DFT results

SSc₃ (Cmcm) (uniaxial [010] strain of +1.5%) was studied in DFT-r2SCAN, where its density of states within about 0.2 eV of the Fermi energy equals 0.851 states/eV per atom, its strain energy equals 1.019 meV atom⁻¹ and its longitudinal stress in uniaxial tension (+) or compression (−) equals 1.449 GPa.
PdSi (F-43m) was studied in SCAN+rVV10, where its density of states within about 0.2 eV of the Fermi energy equals 0.409 states/eV per atom, its Fermi velocity averaged over the Fermi surface equals 10.33 10⁵ m/s and its energy difference ΔE with respect to the Pnma phase equals 570.5 meV atom⁻¹.
SiSn₂Ti₃Zr₃ (P-62m) was studied in optB88-vdW, where its density of states within about 0.2 eV of the Fermi energy equals 0.559 states/eV per atom.
1T-PdSe₂ (P-3m1) (shear strain of +2.4% between the [0001] and [1-100] directions) was studied in r2SCAN+SOC, where its density of states within about 0.2 eV of the Fermi energy equals 0.376 states/eV per atom, its Fermi velocity averaged over the Fermi surface equals 4.946 10⁵ m/s, its strain energy equals 0.590 meV atom⁻¹ and its shear stress component equals 0.382 GPa.
Ba2MnSeO6 (P4/mmm) (on the lattice of Ba2MnTeO6) was studied in r2SCAN+rVV10, where its density of states within about 0.2 eV of the Fermi energy equals 0.112 states/eV per atom, its spin polarization near E_F equals 17.26 % and its highest spin moment of any atom equals 3.473 Bohr magnetons.
Ca₂Pt₂Zn (Immm) was studied in vdW-DF3-opt2, where its density of states within about 0.2 eV of the Fermi energy equals 0.408 states/eV per atom.
B19 PtTi (uniaxial [010] strain of +4.5%) was studied in r2SCAN+rVV10, where its density of states within about 0.2 eV of the Fermi energy equals 1.018 states/eV per atom, its Fermi velocity averaged over the Fermi surface equals 2.856 10⁵ m/s, its strain energy equals 27.09 meV atom⁻¹ and its longitudinal stress in uniaxial tension (+) or compression (−) equals 11.38 GPa.
Within DFT-r2SCAN, FeRhAl2 (P4/mmm) (on the lattice of FeCoAl2) is found to have a density of states within about 0.2 eV of the Fermi energy of 0.566 states/eV per atom, a Fermi velocity averaged over the Fermi surface of 3.692 10⁵ m/s, a spin polarization near E_F of -56.44 % and a highest spin moment of any atom of 0.328 Bohr magnetons.
AlMo₂Ti₃ (P4/mmm) (under an applied pressure of 4 GPa) was studied in DFT-PBEsol, where its density of states within about 0.2 eV of the Fermi energy equals 1.006 states/eV per atom.
Within DFT-HSE06, Al₄Au₂La₂PdPt (Amm2) (remark: doubtful) is found to have a density of states within about 0.2 eV of the Fermi energy of 0.469 states/eV per atom.
Within DFT-r2SCAN, MnNi₃Sc₂ (Cmmm) (uniaxial [001] strain of -0.8%) is found to have a density of states within about 0.2 eV of the Fermi energy of 0.676 states/eV per atom, a spin polarization near E_F of -23.86 % and a highest spin moment of any atom of 3.772 Bohr magnetons.
CNb (P-6m2) (uniaxially strained by +1.6% along [0001], zero transverse strain) was studied in DFT-r2SCAN, where its density of states within about 0.2 eV of the Fermi energy equals 0.808 states/eV per atom, its Fermi velocity averaged over the Fermi surface equals 3.677 10⁵ m/s, its strain energy equals 5.935 meV atom⁻¹ and its longitudinal stress in uniaxial tension (+) or compression (−) equals 10.63 GPa.
HfIr₃ (Pm-3m) was studied in rSCAN, where its density of states within about 0.2 eV of the Fermi energy equals 0.662 states/eV per atom and its Fermi velocity averaged over the Fermi surface equals 5.068 10⁵ m/s.
Within OFR2, CoSbTe (Pmn2₁) is found to have a density of states within about 0.2 eV of the Fermi energy of 0.311 states/eV per atom.
Within PBEsol+SOC, AlBi₂O₆V (P4/mmm) is found to have a density of states within about 0.2 eV of the Fermi energy of 0.385 states/eV per atom, a highest spin moment of any atom of 1.331 Bohr magnetons and a maximum absolute local orbital moment of 0.032 Bohr magnetons.
BiNaSn (P6₃mc) was studied in DFT-HSE06, where its density of states within about 0.2 eV of the Fermi energy equals 0.083 states/eV per atom.